Relaxed structures from a DFT study of interstitial In near the interface of amorphous HfO2 on amorphous In3GaZn2O8

They can include metastable forms and reference structures, such as a clean host or a free molecule. Learned potentials proposed many of the starting structures, and made any amorphous part.

A periodic cell (Ga10Hf40In31O160Zn20, charge +1), relaxed in r2SCAN:
261
Lattice="11 0 0 0 11 0 0 0 26.6804" pbc="T T T"
O 4.352 5.721 0.333
In 1.729 9.248 0.277
O 5.074 10.989 0.518
Ga 0.843 4.073 0.743
O 3.474 8.246 0.733
In 9.628 1.825 0.949
O 10.517 5.385 0.91
Zn 5.062 1.863 1.066
O 0.41 7.774 1.134
O 6.991 5.292 1.432
Zn 6.914 7.388 1.428
O 7.433 9.63 1.482
O 8.863 7.329 1.6
In 9.634 9.379 1.799
O 0.579 2.609 1.913
O 0.722 10.19 1.931
In 1.868 0.942 2.028
O 1.941 5.027 2.002
In 4.857 9.491 1.964
In 3.658 6.484 2.107
Zn 7.23 0.4 2.252
In 8.88 5.248 2.316
O 3.564 2.152 2.399
Ga 0.736 6.442 2.408
O 9.25 0.393 2.476
O 6.401 2.249 2.51
Zn 5.92 4.1 2.46
O 9.132 3.185 2.742
O 5.384 7.593 2.76
O 3.142 10.399 2.966
Zn 3.018 3.774 3.305
O 2.125 7.306 3.313
O 4.587 5 3.474
O 5.806 10.687 3.533
O 10.521 5.871 3.667
In 1.575 9.219 3.748
Zn 4.293 0.873 3.792
Zn 7.757 2.392 3.935
O 10.293 9.069 3.896
In 10.979 3.407 3.952
O 0.711 1.283 4.229
O 7.897 5.613 4.208
In 9.983 0.114 4.512
In 5.771 6.564 4.637
In 9.249 7.357 4.653
O 1.854 3.853 4.835
O 8.037 0.664 4.921
O 7.286 8.062 4.898
In 6.653 9.922 5.308
O 3.55 1.396 5.44
O 7.055 3.059 5.637
O 9.785 3.638 5.629
O 3.877 6.885 5.74
Ga 8.078 4.626 5.807
O 1.888 9.175 5.812
In 1.572 1.359 6.181
In 2.619 5.246 6.197
O 6.291 5.435 6.298
O 4.757 9.712 6.35
O 10.738 0.088 6.51
O 9.899 7.981 6.522
Ga 3.41 8.435 6.598
Ga 4.267 0.436 6.849
Zn 5.478 3.54 6.797
In 7.651 1.416 6.919
Zn 0.327 9.202 6.957
O 7.503 10.345 7.17
O 5.591 1.555 7.417
O 8.79 5.361 7.385
O 1.002 5.565 7.416
O 3.804 4.156 7.46
In 10.546 4.021 7.638
O 2.721 0.4 7.82
O 0.853 2.342 7.915
Ga 9.115 7.108 7.889
O 9.072 2.313 8.082
Zn 6.411 6.048 8.062
O 2.971 8.09 8.41
In 10.363 0.585 8.548
O 7.504 7.604 8.685
O 6.358 4.062 8.755
O 0.564 9.74 8.858
Zn 1.378 6.675 8.956
In 7.038 9.781 9.08
O 10.367 7.039 9.237
Zn 5.415 1.307 9.432
Zn 2.114 2.048 9.367
In 2.666 9.976 9.425
In 4.344 4.429 9.492
O 4.896 10.381 9.581
O 7.276 1.04 9.704
In 8.014 3.345 9.697
O 5.293 6.401 9.661
O 9.113 10.009 9.701
O 10.005 4.289 9.756
O 4.001 2.447 9.9
O 2.68 5.596 10.155
Ga 10.552 8.786 10.248
O 10.482 1.196 10.503
In 3.698 7.367 10.567
O 2.299 0.525 10.727
O 1.283 7.816 10.721
Ga 9.798 5.936 10.754
In 6.959 7.126 10.838
O 6.61 9.128 11.112
In 8.597 0.489 11.25
O 1.648 3.009 11.159
O 7.984 5.363 11.224
O 9.163 7.688 11.306
O 8.523 2.677 11.597
In 10.614 3.065 11.554
O 3.457 9.132 11.555
Ga 5.088 10.116 11.575
Zn 0.779 0.388 11.887
In 3.542 1.921 11.953
O 4.036 4.042 12.134
In 2.045 4.836 12.055
O 10.863 5.244 12.149
O 10.877 9.661 12.05
O 5.384 0.872 12.234
O 5.254 6.808 12.402
In 1.391 8.304 12.765
In 9.166 8.736 13.104
O 8.134 10.569 13.069
O 10.719 1.5 13.152
Ga 4.936 5.173 13.201
Zn 7.983 5.57 13.18
O 2.226 6.434 13.45
O 2.53 0.946 13.55
In 7.95 2.725 13.632
O 5.201 9.809 13.615
O 6.508 4.398 13.784
O 1.188 3.851 13.928
O 7.705 7.397 13.948
O 10.678 7.505 13.907
Zn 5.809 7.986 13.905
Hf 6.37 0.383 14.261
O 9.219 4.498 14.314
Zn 3.381 10.351 14.335
Hf 0.104 5.584 14.371
Zn 9.713 0.601 14.724
Hf 1.113 1.988 14.694
O 2.255 8.754 14.674
O 4.306 5.307 14.967
O 5.192 1.995 15.097
Hf 3.094 6.979 15.392
O 0.426 10.897 15.381
O 8.04 0.221 15.528
O 4.902 7.954 15.645
O 10.354 2.384 15.678
Zn 8.317 6.79 15.695
Hf 5.743 3.96 15.801
O 1.508 5.822 15.948
O 2.414 2.394 16.217
O 10.005 5.923 16.195
O 5.717 10.77 16.159
O 3.056 10.75 16.28
O 7.469 2.831 16.375
O 6.925 5.479 16.415
Hf 9.269 3.886 16.485
Hf 1.343 9.738 16.69
Hf 4.291 1.238 16.824
O 7.633 8.012 17.026
Hf 5.771 8.957 17.185
O 2.467 7.843 17.29
Hf 7.779 0.957 17.369
O 4.609 3.486 17.358
O 10.756 8.284 17.391
O 0.115 4.117 17.618
Hf 0.639 6.435 17.713
O 9.476 10.721 17.726
Hf 2.01 3.342 17.912
O 8.62 4.689 18.231
O 5.909 1.305 18.29
O 9.235 2.126 18.266
Hf 7.04 6.039 18.388
O 5.293 7.399 18.42
Hf 9.022 8.847 18.371
O 4.463 9.904 18.529
O 7.19 10.057 18.512
O 1.276 10.678 18.484
O 3.349 1.901 18.667
O 2.171 5.195 18.751
O 0.893 2.154 19.137
Hf 10.485 0.592 19.263
O 5.97 4.82 19.382
Hf 3.594 8.159 19.396
Hf 5.219 3 19.459
Hf 10.044 3.699 19.471
O 10.666 5.881 19.529
O 8.322 7.213 19.499
O 1.477 7.722 19.743
O 10.002 9.489 20.03
Hf 5.882 10.701 20.043
Hf 2.494 0.682 20.091
O 6.82 2.428 20.497
O 4.507 1.049 20.721
O 9.816 1.96 20.733
O 8.696 4.521 20.747
Hf 1.522 5.785 20.675
O 3.62 6.587 20.676
O 2.709 9.714 20.743
O 5.073 9.036 20.911
O 0.634 0.192 21.022
O 0.48 4.003 21.062
O 4.277 3.69 21.15
Hf 9.285 6.365 21.164
Hf 0.697 9.081 21.212
O 7.319 10.655 21.386
O 2.295 1.929 21.722
O 0.1 6.987 21.898
Hf 7.482 3.47 21.997
Hf 0.318 2.146 22.107
O 8.016 7.625 22.102
Hf 4.402 5.494 22.23
O 6.415 5.195 22.397
O 2.263 5.638 22.558
Hf 3.903 9.13 22.606
Hf 4.144 2.147 22.662
Hf 8.202 9.539 22.679
O 1.962 8.564 22.834
O 10.218 9.402 22.811
O 4.194 0.029 23.117
O 8.868 5.386 23.098
O 6.186 2.352 23.256
O 8.891 2.618 23.287
O 4.806 7.365 23.284
O 4.035 4.049 23.629
O 0.603 0.67 23.74
O 0.443 3.249 23.829
Hf 7.262 6.588 23.816
Hf 1.354 6.868 23.849
O 7.275 8.651 24.278
O 8.616 10.928 24.267
Hf 9.729 4.2 24.549
O 3.215 1.831 24.565
Hf 7.516 1.707 24.696
Hf 10.506 10.243 24.706
O 6.132 0.184 24.929
O 10.932 5.904 24.915
O 3.747 9.191 24.864
O 5.758 5.784 25.002
O 2.804 6.298 25.07
Hf 4.127 0.112 25.268
Hf 1.181 1.881 25.288
O 0.588 8.498 25.253
O 8.057 3.504 25.513
O 8.4 6.267 25.512
Hf 3.87 4.298 25.601
Hf 4.489 7.371 25.599
Hf 7.281 9.884 26.087
O 10.849 0.553 26.221
O 10.607 3.113 26.201
O 9.291 9.143 26.225
O 5.311 3.122 26.331
O 2.179 3.501 26.289
Zn 6.764 4.683 26.307
Hf 10.035 7.108 26.36
O 2.39 0.304 26.519
O 6.041 8.281 26.568
O 7.921 0.954 26.659

A periodic cell (Ga10Hf40In31O160Zn20, charge +2, net moment 1 μB), relaxed in r2SCAN:
261
Lattice="11 0 0 0 11 0 0 0 26.6804" pbc="T T T"
O 4.349 5.723 0.336
In 1.728 9.25 0.285
O 5.077 10.987 0.52
Ga 0.841 4.073 0.747
O 3.475 8.247 0.734
In 9.629 1.823 0.949
O 10.514 5.384 0.911
Zn 5.051 1.862 1.066
O 0.409 7.773 1.137
O 6.985 5.288 1.43
Zn 6.909 7.384 1.432
O 7.432 9.63 1.483
O 8.859 7.327 1.602
In 9.629 9.378 1.8
O 0.569 2.609 1.912
O 0.714 10.192 1.933
In 1.86 0.945 2.034
O 1.935 5.023 2.013
In 4.853 9.49 1.969
In 3.652 6.483 2.112
Zn 7.222 0.399 2.251
In 8.873 5.248 2.313
O 3.556 2.156 2.399
Ga 0.73 6.44 2.413
O 9.242 0.395 2.476
O 6.389 2.245 2.509
Zn 5.909 4.099 2.456
O 9.122 3.186 2.742
O 5.38 7.592 2.767
O 3.136 10.4 2.967
Zn 3.007 3.773 3.316
O 2.119 7.305 3.318
O 4.578 4.997 3.478
O 5.802 10.684 3.539
O 10.514 5.862 3.672
In 1.568 9.219 3.747
Zn 4.293 0.878 3.785
Zn 7.748 2.385 3.926
O 10.283 9.067 3.899
In 10.96 3.413 3.953
O 0.7 1.287 4.225
O 7.886 5.617 4.208
In 9.976 0.115 4.506
In 5.758 6.558 4.644
In 9.237 7.356 4.651
O 8.029 0.658 4.923
O 1.839 3.833 4.852
O 7.273 8.052 4.935
In 6.647 9.92 5.315
O 3.539 1.404 5.431
O 7.03 3.056 5.622
O 9.758 3.619 5.635
Ga 8.058 4.62 5.799
O 3.858 6.87 5.753
O 1.878 9.177 5.813
In 1.559 1.391 6.171
In 2.594 5.235 6.209
O 6.271 5.418 6.303
O 4.747 9.71 6.359
O 10.727 0.099 6.507
O 9.891 7.978 6.525
Ga 3.399 8.432 6.585
Ga 4.251 0.438 6.83
Zn 5.453 3.536 6.784
In 7.642 1.432 6.902
Zn 0.308 9.214 6.943
O 7.485 10.364 7.188
O 5.58 1.551 7.412
O 8.764 5.357 7.386
O 0.967 5.536 7.425
O 3.782 4.138 7.468
In 10.494 4.002 7.652
O 2.71 0.421 7.815
O 0.821 2.337 7.925
Ga 9.097 7.103 7.881
O 9.035 2.308 8.11
Zn 6.426 6.011 8.072
O 2.949 8.101 8.405
In 10.339 0.594 8.542
O 7.489 7.596 8.688
O 6.35 4.049 8.789
O 0.531 9.745 8.857
Zn 1.329 6.646 8.955
In 7.017 9.758 9.075
O 10.334 7.019 9.245
Zn 5.391 1.296 9.403
Zn 2.098 2.055 9.357
In 2.634 9.994 9.398
In 4.335 4.417 9.493
O 4.88 10.376 9.593
O 5.275 6.396 9.656
O 9.082 10.012 9.705
O 7.247 1.107 9.776
In 7.967 3.29 9.785
O 9.948 4.25 9.793
O 3.979 2.43 9.898
O 2.659 5.587 10.14
Ga 10.525 8.777 10.238
O 10.435 1.214 10.507
In 3.658 7.387 10.471
O 2.272 0.515 10.73
O 1.261 7.817 10.705
Ga 9.768 5.919 10.762
In 6.935 7.112 10.836
O 6.601 9.124 11.11
O 1.633 3.001 11.169
O 7.96 5.341 11.236
In 8.58 0.468 11.261
O 9.133 7.676 11.309
In 10.601 3.064 11.573
O 3.447 9.1 11.56
Ga 5.07 10.092 11.571
O 8.495 2.64 11.764
Zn 0.741 0.387 11.867
In 3.524 1.911 11.94
In 2.049 4.837 12.042
O 10.848 9.658 12.039
O 4.04 4.03 12.107
O 10.858 5.245 12.148
O 5.361 0.849 12.272
O 5.325 6.766 12.423
In 1.397 8.312 12.742
In 9.15 8.732 13.094
O 8.085 10.572 13.073
O 10.699 1.473 13.169
Ga 4.992 5.118 13.165
Zn 7.96 5.58 13.179
O 2.19 6.423 13.452
O 2.528 0.957 13.551
O 5.18 9.768 13.621
In 8.14 2.77 13.831
O 6.55 4.3 13.782
O 1.183 3.852 13.923
O 10.682 7.53 13.903
Zn 5.812 7.95 13.924
O 7.718 7.393 13.97
Hf 6.315 0.355 14.224
O 9.242 4.55 14.33
Zn 3.358 10.351 14.331
Hf 0.146 5.623 14.366
Hf 1.122 1.999 14.688
O 2.272 8.741 14.652
Zn 9.786 0.497 14.772
O 4.336 5.303 14.918
O 5.226 1.998 15.087
Hf 3.109 6.981 15.374
O 0.483 10.89 15.392
O 8.04 0.338 15.455
O 10.306 2.383 15.613
Zn 8.339 6.798 15.714
O 4.912 7.936 15.663
Hf 5.735 3.995 15.803
O 1.538 5.822 15.955
O 5.736 10.751 16.124
O 2.416 2.386 16.213
O 7.541 2.877 16.203
O 10.043 5.951 16.201
O 3.088 10.739 16.279
O 6.901 5.513 16.423
Hf 9.334 3.936 16.514
Hf 1.381 9.724 16.72
Hf 4.308 1.24 16.814
O 7.648 8.039 17.02
Hf 5.78 8.964 17.187
Hf 7.81 0.978 17.343
O 4.594 3.5 17.346
O 2.481 7.852 17.274
O 10.778 8.3 17.399
O 0.146 4.11 17.611
Hf 0.681 6.459 17.729
O 9.489 10.741 17.689
Hf 2.05 3.347 17.915
O 5.949 1.352 18.234
O 9.235 2.156 18.236
O 8.621 4.699 18.224
Hf 7.041 6.059 18.399
O 5.317 7.415 18.438
Hf 9.037 8.861 18.367
O 4.488 9.923 18.527
O 7.211 10.095 18.493
O 1.297 10.681 18.488
O 3.373 1.891 18.657
O 2.194 5.2 18.755
O 0.915 2.157 19.125
Hf 10.502 0.599 19.254
O 5.978 4.821 19.371
Hf 3.623 8.172 19.426
Hf 5.232 3.004 19.466
Hf 10.067 3.709 19.481
O 10.683 5.88 19.518
O 8.344 7.228 19.493
O 1.497 7.725 19.73
O 10.02 9.519 20.01
Hf 5.904 10.709 20.047
Hf 2.512 0.688 20.096
O 6.834 2.426 20.488
O 4.527 1.055 20.712
O 9.834 1.965 20.712
O 8.703 4.525 20.735
Hf 1.537 5.789 20.681
O 3.636 6.594 20.686
O 2.721 9.721 20.746
O 5.085 9.048 20.91
O 0.645 0.199 21.015
O 0.493 4.005 21.059
O 4.291 3.695 21.151
Hf 9.294 6.368 21.17
Hf 0.708 9.088 21.212
O 7.338 10.654 21.382
O 2.306 1.934 21.72
O 0.111 6.994 21.884
Hf 7.492 3.471 21.996
Hf 0.326 2.143 22.114
O 8.024 7.625 22.099
Hf 4.412 5.497 22.248
O 6.424 5.194 22.395
O 2.268 5.642 22.561
Hf 3.911 9.134 22.62
Hf 4.154 2.153 22.671
Hf 8.212 9.537 22.683
O 1.97 8.568 22.83
O 10.229 9.403 22.801
O 4.2 0.036 23.115
O 8.877 5.384 23.088
O 6.197 2.352 23.246
O 8.907 2.616 23.273
O 4.82 7.369 23.282
O 4.041 4.048 23.634
O 0.609 0.672 23.736
O 0.454 3.25 23.826
Hf 7.268 6.588 23.82
Hf 1.36 6.873 23.857
O 7.283 8.649 24.278
O 8.626 10.926 24.261
Hf 9.737 4.2 24.548
O 3.222 1.833 24.569
Hf 7.526 1.701 24.691
Hf 10.515 10.243 24.708
O 6.138 0.185 24.927
O 10.937 5.906 24.913
O 3.757 9.192 24.859
O 5.76 5.784 25.003
O 2.81 6.3 25.067
Hf 4.131 0.113 25.273
Hf 1.187 1.882 25.291
O 0.596 8.499 25.253
O 8.057 3.504 25.495
O 8.407 6.26 25.508
Hf 3.87 4.298 25.608
Hf 4.495 7.372 25.607
Hf 7.284 9.883 26.09
O 10.854 0.551 26.219
O 10.607 3.112 26.197
O 9.295 9.142 26.224
O 5.311 3.123 26.335
O 2.178 3.502 26.294
Zn 6.768 4.676 26.305
Hf 10.036 7.107 26.362
O 2.393 0.303 26.519
O 6.047 8.279 26.568
O 7.927 0.954 26.652

A periodic cell (Ga10Hf40In31O160Zn20, charge +3), relaxed in r2SCAN:
261
Lattice="11 0 0 0 11 0 0 0 26.6804" pbc="T T T"
O 4.335 5.728 0.334
In 1.716 9.254 0.288
O 5.065 10.991 0.522
Ga 0.826 4.075 0.746
O 3.465 8.25 0.732
In 9.614 1.826 0.946
O 10.498 5.383 0.906
Zn 5.031 1.867 1.068
O 0.402 7.768 1.131
O 6.966 5.289 1.427
Zn 6.893 7.383 1.433
O 7.42 9.632 1.482
O 8.846 7.329 1.596
In 9.616 9.378 1.798
O 0.55 2.61 1.906
O 0.697 10.19 1.932
In 1.84 0.946 2.046
O 1.92 5.024 2.013
In 4.836 9.493 1.972
In 3.637 6.485 2.112
Zn 7.203 0.4 2.248
In 8.855 5.248 2.308
O 3.536 2.158 2.401
Ga 0.715 6.44 2.415
O 9.223 0.396 2.471
O 6.368 2.243 2.51
Zn 5.896 4.1 2.461
O 9.102 3.186 2.73
O 5.367 7.594 2.768
O 3.12 10.399 2.967
Zn 2.99 3.777 3.316
O 2.104 7.304 3.321
O 4.561 4.999 3.479
O 5.787 10.683 3.543
O 10.497 5.858 3.67
In 1.555 9.218 3.749
Zn 4.282 0.883 3.778
Zn 7.735 2.382 3.919
In 10.941 3.413 3.939
O 10.268 9.063 3.898
O 0.684 1.28 4.207
O 7.866 5.622 4.202
In 9.957 0.114 4.492
In 5.737 6.561 4.646
In 9.217 7.355 4.65
O 8.013 0.657 4.927
O 1.817 3.816 4.854
O 7.254 8.052 4.954
In 6.633 9.925 5.316
O 3.515 1.383 5.428
O 6.998 3.059 5.607
O 9.725 3.593 5.616
Ga 8.032 4.618 5.785
O 3.836 6.861 5.762
O 1.87 9.181 5.819
In 1.539 1.388 6.151
In 2.566 5.229 6.204
O 6.251 5.415 6.302
O 4.739 9.694 6.384
O 10.715 0.091 6.487
O 9.878 7.967 6.527
Ga 3.381 8.421 6.594
Ga 4.229 0.424 6.826
Zn 5.424 3.54 6.776
In 7.624 1.453 6.893
Zn 0.29 9.208 6.929
O 7.462 10.381 7.2
O 5.559 1.551 7.387
O 8.758 5.34 7.369
O 0.946 5.519 7.433
O 3.75 4.129 7.468
In 10.467 3.982 7.623
O 2.695 0.42 7.83
O 0.794 2.322 7.911
Ga 9.111 7.069 7.88
O 9.008 2.31 8.121
Zn 6.41 5.995 8.075
O 2.924 8.092 8.42
In 10.301 0.59 8.505
O 7.499 7.545 8.699
O 6.322 4.061 8.8
Zn 1.342 6.655 8.946
O 0.488 9.749 8.852
In 6.979 9.652 9.03
Zn 2.126 2.031 9.289
O 10.35 7.005 9.253
Zn 5.386 1.287 9.355
In 2.595 9.972 9.402
In 4.302 4.43 9.487
O 4.888 10.375 9.579
O 5.253 6.407 9.659
O 9.024 10.002 9.683
O 7.217 1.245 9.838
O 9.902 4.25 9.779
O 3.98 2.426 9.868
In 7.916 3.308 9.852
O 2.636 5.613 10.163
Ga 10.495 8.777 10.229
O 10.389 1.191 10.482
In 3.659 7.385 10.538
O 2.247 0.51 10.723
O 1.253 7.879 10.729
Ga 9.763 5.92 10.772
In 6.914 7.054 10.873
O 1.655 3.02 11.116
O 6.571 9.075 11.081
In 8.526 0.44 11.219
O 7.956 5.283 11.228
O 9.109 7.661 11.288
In 10.622 3.068 11.425
Ga 5.075 10.085 11.533
O 3.456 9.126 11.591
Zn 0.69 0.374 11.813
In 3.521 1.918 11.887
O 8.506 2.571 11.947
O 10.776 9.677 12.048
O 4.023 4.027 12.095
In 2.04 4.833 12.062
O 10.843 5.224 12.157
O 5.347 0.83 12.264
O 5.264 6.753 12.414
In 1.348 8.33 12.77
O 7.956 10.532 13.004
O 10.809 1.608 13.121
In 9.091 8.717 13.072
Ga 5.006 5.083 13.164
Zn 7.969 5.311 13.184
O 2.606 0.971 13.544
O 2.154 6.429 13.466
O 5.217 9.759 13.672
O 6.509 4.206 13.777
O 7.705 7.288 13.885
O 10.646 7.542 13.913
Zn 5.824 7.91 13.921
In 8.986 2.399 13.957
O 1.23 3.879 13.983
Hf 6.316 0.37 14.124
Zn 3.384 10.326 14.287
O 9.301 4.48 14.392
Hf 0.157 5.641 14.392
Hf 1.225 1.985 14.642
O 2.301 8.728 14.654
O 4.345 5.317 14.918
O 5.25 1.975 15.076
O 8.167 0.799 15.163
Hf 3.137 6.951 15.362
O 0.721 10.892 15.381
Zn 9.974 0.308 15.706
O 10.353 2.356 15.661
Hf 5.814 3.981 15.748
Zn 8.335 6.832 15.655
O 4.925 7.954 15.668
O 1.537 5.856 15.983
O 6.059 10.818 16.149
O 2.447 2.343 16.226
O 10.028 5.992 16.223
O 7.524 2.92 16.347
O 3.288 10.677 16.262
O 6.969 5.52 16.406
Hf 9.303 4.006 16.577
Hf 4.336 1.296 16.813
Hf 1.564 9.681 16.76
O 7.658 8.102 16.952
Hf 5.78 9.006 17.17
Hf 7.697 1.048 17.292
O 4.628 3.49 17.302
O 2.556 7.853 17.296
O 10.832 8.352 17.392
O 9.443 10.758 17.503
O 0.125 4.105 17.61
Hf 0.688 6.494 17.76
Hf 2.034 3.354 17.905
O 5.928 1.364 18.259
O 9.198 2.112 18.267
O 8.626 4.718 18.272
Hf 9.028 8.856 18.337
Hf 7.031 6.087 18.379
O 5.371 7.451 18.445
O 4.512 9.94 18.529
O 7.252 10.112 18.545
O 1.32 10.707 18.452
O 3.372 1.932 18.665
O 2.192 5.193 18.752
O 0.897 2.158 19.103
Hf 10.483 0.611 19.242
O 5.974 4.855 19.352
Hf 5.219 3.045 19.469
Hf 10.073 3.702 19.507
O 10.688 5.88 19.52
O 8.372 7.248 19.451
Hf 3.662 8.175 19.452
O 1.502 7.727 19.713
O 10.019 9.596 19.931
Hf 2.518 0.704 20.095
Hf 5.914 10.722 20.069
O 6.819 2.455 20.482
O 4.521 1.064 20.714
O 9.841 1.951 20.711
Hf 1.54 5.788 20.686
O 3.641 6.588 20.681
O 2.72 9.728 20.731
O 8.714 4.517 20.754
O 5.085 9.054 20.919
O 0.647 0.205 20.985
O 0.498 4.001 21.057
O 4.283 3.714 21.152
Hf 9.289 6.369 21.178
Hf 0.709 9.099 21.201
O 7.32 10.687 21.425
O 2.299 1.939 21.717
O 0.104 7.006 21.866
Hf 7.479 3.478 22.006
Hf 0.323 2.136 22.13
O 8.011 7.63 22.078
Hf 4.406 5.51 22.271
O 6.419 5.202 22.395
O 2.26 5.658 22.562
Hf 3.901 9.147 22.633
Hf 4.148 2.159 22.676
Hf 8.2 9.539 22.69
O 1.955 8.581 22.812
O 10.221 9.418 22.767
O 4.191 0.046 23.116
O 8.878 5.4 23.087
O 6.188 2.354 23.245
O 8.904 2.621 23.268
O 4.808 7.381 23.282
O 4.03 4.052 23.637
O 0.609 0.672 23.729
O 0.451 3.253 23.826
Hf 7.264 6.591 23.825
Hf 1.35 6.886 23.866
O 7.285 8.643 24.279
O 8.623 10.924 24.26
O 3.214 1.839 24.57
Hf 9.729 4.203 24.551
Hf 7.519 1.696 24.689
Hf 10.511 10.245 24.702
O 6.131 0.18 24.924
O 10.93 5.91 24.909
O 3.744 9.198 24.855
O 5.75 5.79 24.997
O 2.8 6.307 25.064
O 0.591 8.504 25.243
Hf 4.123 0.119 25.28
Hf 1.181 1.882 25.297
O 8.042 3.505 25.484
O 8.4 6.249 25.507
Hf 3.856 4.3 25.614
Hf 4.485 7.377 25.612
Hf 7.278 9.884 26.093
O 10.841 0.549 26.208
O 10.594 3.11 26.191
O 9.289 9.141 26.219
O 5.295 3.126 26.336
O 2.164 3.503 26.295
Zn 6.754 4.673 26.304
Hf 10.024 7.107 26.364
O 2.38 0.307 26.518
O 7.917 0.955 26.647
O 6.04 8.28 26.563
